Q: What does optB88-vdW//rev-vdW-DF2 give for the CH₃CH₂CH₃ adsorbate on (021)-oriented C49 TiSi₂ terminated by its Si plane (lattice constants a < c < b) (remark: the same calculation in rev-vdW-DF2 missed its lab check on binding energies)?
A: The harmonic free energy of adsorption at 10 Pa (200 °C) is 0.70 eV, the harmonic free energy of adsorption at 10 Pa (300 °C) is 0.91 eV and the harmonic free energy of adsorption at 10 Pa (400 °C) is 1.11 eV.

Task: estimate the LDA result for La-doped wurtzite Al₀.₆₇Sc₀.₃₃N with La on 8.33% of cation sites ((0001)-oriented film at +2% epitaxial strain, biaxial, one Al₂₈Sc₁₆La₄N₄₈ special quasirandom structure, uniform switching through the hexagonal layered (h-BN-type) phase) (remark: not checked against measurements).
Answer: switching barrier 155.6 meV per formula unit, energy of the reversed state relative to the start, with the dopants left in place 12.2 meV per formula unit and spontaneous polarization (half the charge switched along c) 89.0 μC/cm²

Task: estimate the PBEsol on HSE06 geometries result for an O vacancy (charge 0; 5.5 Å into the amorphous HfO2 from the interface; nearest its centre are Hf at 2.0 Å, Hf at 2.1 Å and Hf at 2.2 Å) in a stack of amorphous HfO2 on amorphous SiO2 (remark: atoms' shifts narrowly missed their lab check; one small model of the interface).
Answer: initial-state O 1s binding-energy shift caused by the defect (mean over 2 atoms 3.7 Å from the defect's centre) 0.05 eV and initial-state Hf 4f binding-energy shift caused by the defect (one atom 3.8 Å from the defect's centre) 0.06 eV

Q: What does TASK on r2SCAN geometries give for SiC (polytype 3C, space group F-43m, dopant Sn, Si-site dopant occupancy 3.7%, concentration 1.8×10²¹ cm⁻³) (regularly spaced neutral dopants, constrained to the pristine r2SCAN cell, no SO coupling) (remark: not checked against measurements)?
A: The band velocity relative to the undoped band's (corrected for the array's band folding, conduction band, at the level that one electron per dopant would reach) is 0.99, the spectral weight kept by the unfolded band (conduction band, at the level that one electron per dopant would reach) is 98 %, the share of the band on Sn (conduction band, at the level that one electron per dopant would reach) is 4.2 % and the share of the band on the replaced atom before doping (conduction band, at the level that one electron per dopant would reach) is 2.6 %.

Q: What does PBEsol give for polar orthorhombic (Pca21) HfO2 with Ti on 6.25% of the cation sites ((111) film at +2% biaxial strain, one quasi-random Hf30Ti2O64 cell, uniform polarization reversal through the tetragonal structure) (remark: not checked against measurements; the tetragonal structure is distorted)?
A: The switching barrier is 59.9 meV per formula unit, the energy of the reversed state relative to the start, with the dopants left in place is 5.7 meV per formula unit and the spontaneous polarization (half the charge switched along c) is 47.6 μC/cm².

Task: estimate the r2SCAN result for the 30-degree Shockley partial in gallium(III) antimonide (F4̄3m, No. 216) (Burgers vector 1/6⟨112⟩, line along ⟨110⟩, glide plane (111), core structure: glide set, with its core atoms paired along the line, dipole array with cores 21 Å apart) (remark: not checked against measurements).
Answer: smallest bond angle (at the Sb core) 92 degrees, largest bond angle (at the Sb core) 123 degrees, lowest change in an atom's Voronoi volume from the bulk (at the Sb core) -4.3 % and highest change in an atom's Voronoi volume from the bulk (at the Sb core) 8.7 %

Task: estimate the r2SCAN + Boltzmann transport (3- and 4-phonon scattering) result for monoclinic gallium sesquioxide (directionally averaged) (remark: not checked against measurements).
Answer: lattice thermal conductivity at 300 K (isotopically pure) 18.9 W/(m K)

Task: estimate the r2SCAN with semicore states result for an O atom (bonded to 4 In at 2.08 to 2.42 Å) in amorphous In-Ga oxide (In:Ga = 3:1) (defect-free, quenched sample 3) (remark: such values missed their lab check; a learned potential made the glass).
Answer: quadrupole coupling C_Q of ¹⁷O -3.22 MHz

Task: estimate the HSE06 ΔSCF on r2SCAN+rVV10 geometries result for a C atom (in a molecule with no bond to the surface; bonded to 3 H and C) of intact adsorbed BuOH on amorphous SiO2 with 4.1 OH per nm² (coverage 0.69 per nm²) (remark: its lab check passed, but had no case like this; one small patch, and a learned potential made the glass; the surface is metastable, as it has a lower form).
Answer: core-level C 1s binding energy (from the vacuum level of the adsorbate-free surface, calibrated to one measured line) 289.45 eV

Q: What does PBEsol (partly with r2SCAN force constants) + T-matrix give for the Y_{C} defect in diamond (carbon) (charge state q = 0, spin S = 1/2) (remark: not checked against measurements; leaves out scattering by the defect's spin or reorientation; from a small supercell, whose images affect the defect strongly; rough, as an atom is too loosely held to be harmonic; rough, as its distortion may be an artifact of one k-point)?
A: The resonant phonon-scattering frequency is 1.5 THz.

Task: estimate the HSE06 result for an O3≡Ge• dangling bond near the GeO₂/Ge(001) interface (3.7 Å into the amorphous GeO2 from interface 2, total charge 0, reaction: Ge-H + HF → Ge-F + H2) (remark: one path at one site in one model; not checked against measurements).
Answer: forward barrier 1.90 eV, reverse barrier 1.84 eV and reaction energy (final less initial state) 0.06 eV

Task: estimate the ωB97M-V//ωB97X-D3(BJ) result for the gas-phase dissociative ionization e⁻ + CrO2F2 → CrO2F⁺ + F + 2 e⁻ (remark: not checked against measurements).
Answer: thermochemical threshold energy at 0 K 15.26 eV